DFT results

r2SCAN meta-GGA run on InNb3O9 in P2_1 finished: elastic constant (C11) = 213 GPa, elastic constant (C12) = 47.3 GPa, elastic constant (C13) = 57.8 GPa, elastic constant (C22) = 197 GPa, elastic constant (C23) = 21.1 GPa, elastic constant (C33) = 174 GPa